PBEsol ΔSCF on r²SCAN+rVV10 geometries predicts that a surface Si atom (bonded to 3 Si, and to V of the adsorbate; level with the adsorbate-free surface's top heavy atom) beside the adsorbed product of the step Si-H* + VO(OiPr)3 → Si-VO(OiPr)2* + iPrOH on H/Si(100)-(2×1) (1 ML, one H per dimer atom) (coverage 0.85 per nm²) (remark: its lab check passed, but had no case like this; the product may have lower forms) has a Si 2p3/2 binding energy (referenced to the vacuum level of the adsorbate-free surface, calibrated to one measured line) of 103.84 eV and a Si 2p3/2 relative binding energy (substrate line set to zero) of -0.15 eV. RPBE ΔSCF on r²SCAN+rVV10 geometries predicts that a surface Si atom (bonded to 2 Si and 4 Ti, and to Ge of the adsorbate; level with the adsorbate-free surface's top heavy atom; one of 2 alike) beside reacted GeCl4 (split into Ge (on Si) and 4 × Cl (on Ti)) on bare (001) surface of C54-TiSi₂ (coverage 0.64 per nm²) (remark: its lab check passed, but had no case like this; the thin slab distorts; the surface is metastable, as it has a lower form; other products may be lower) has a Si 2p3/2 binding energy (referenced to the Fermi level, calibrated to one measured line) of 99.30 eV and a Si 2p3/2 relative binding energy (substrate line set to zero) of 0.22 eV. PBEsol ΔSCF on r²SCAN+rVV10 geometries predicts that a Si atom (in a molecule with no bond to the surface; bonded to 3 H and N; one of 3 alike) of intact adsorbed trisilylamine on OH-terminated amorphous Al₂O₃ (7.2 OH nm⁻²) (coverage 0.90 per nm²) (remark: its lab check passed, but had no case like this; one small patch, and a learned potential made the glass; the surface is metastable, as it has a lower form) has a Si 2p3/2 binding energy (referenced to the vacuum level of the adsorbate-free surface, calibrated to one measured line) of 105.71 eV. PBEsol ΔSCF on r²SCAN+rVV10 geometries predicts that a Si atom (in SiH3; bonded to 3 H, and to Cl of the surface) of reacted Si2H6 (split into ClH3Si (with Cl from the slab, with no bond to the surface) and SiH3 (on Ge)) on Si0.5Ge0.5(100)-(2×1), with one Cl on each dimer atom (coverage 0.82 per nm²) (remark: its lab check passed, but had no case like this; one random arrangement of the alloy; other products may be lower) has a Si 2p3/2 binding energy (referenced to the vacuum level of the adsorbate-free surface, calibrated to one measured line) of 106.75 eV and a Si 2p3/2 relative binding energy (substrate line set to zero) of 1.38 eV. PBEsol ΔSCF on r²SCAN+rVV10 geometries predicts that a Si atom (bonded to H and 3 Cl, and to N of the surface) of intact adsorbed SiHCl3 on beta-Si₃N₄ (0001) (clean surface) (coverage 0.67 per nm²) (remark: its lab check passed, but had no case like this; the surface is metastable, as it has a lower form; at best metastable, as a reacted form is lower; less sure, as electrons probably drifted into a level that the hole pulls down) has a Si 2p3/2 binding energy (referenced to the vacuum level of the adsorbate-free surface, calibrated to one measured line) of 109.15 eV and a Si 2p3/2 relative binding energy (substrate line set to zero) of 2.42 eV. HSE06 ΔSCF on r²SCAN+rVV10 geometries gives a surface Si atom (bonded to 2 F and 2 O, and to O of the adsorbate; 1.2 Å below the adsorbate-free surface's top heavy atom) beside intact adsorbed MeOH on α-quartz SiO2(0001) with 9.7 F per nm² (coverage 0.70 per nm²) (remark: its lab check passed, but had no case like this) a Si 2p3/2 binding energy (referenced to the vacuum level of the adsorbate-free surface, calibrated to one measured line) of 110.25 eV and a Si 2p3/2 relative binding energy (substrate line set to zero) of 0.49 eV. PBEsol ΔSCF on r²SCAN+rVV10 geometries predicts that a surface Si atom (bonded to 3 Co and 2 Si, and to Br and Ti of the adsorbate; 0.1 Å below the adsorbate-free surface's top heavy atom) beside reacted TiBr4 (split into Br3Ti (on Co and Si) and Br (on Co and Si)) on bare CoSi2(111), ending in a Si-Co-Si trilayer (coverage 0.91 per nm²) (remark: its lab check passed, but had no case like this; other products may be lower) has a Si 2p3/2 binding energy (referenced to the Fermi level, calibrated to one measured line) of 99.63 eV and a Si 2p3/2 relative binding energy (substrate line set to zero) of 0.05 eV. PBEsol ΔSCF on r²SCAN+rVV10 geometries gives a surface Si atom (bonded to 3 C, and to C of the adsorbate; 0.1 Å below the adsorbate-free surface's top heavy atom) beside intact adsorbed acetylacetone (enol) on non-passivated (11-20) surface of 4H-SiC (coverage 0.93 per nm²) (remark: at best metastable, as a reacted form is lower) a Si 2p3/2 binding energy (referenced to the vacuum level of the adsorbate-free surface, calibrated to one measured line) of 105.20 eV and a Si 2p3/2 relative binding energy (substrate line set to zero) of -0.37 eV. HSE06 ΔSCF on r²SCAN+rVV10 geometries gives a Si atom (bonded to H and 3 C) of intact adsorbed SiHMe3 on bare monoclinic HfO2(-111) (coverage 0.76 per nm²) (remark: its lab check passed, but had no case like this) a Si 2p3/2 binding energy (referenced to the vacuum level of the adsorbate-free surface, calibrated to one measured line) of 106.07 eV.